We ran r2SCAN on ReKCl<sub>4</sub> (P4/mmm) and found that its ρ is 3.20 g/cm^3, its energy relative to the most stable decomposition products is 37 meV/atom and its atomisation energy per atom is 3.61 eV/atom.

When MoScC<sub>2</sub> (P6<sub>3</sub>/mmc) is calculated with r2SCAN, the ΔE<sub>f</sub> is -0.46 eV/atom.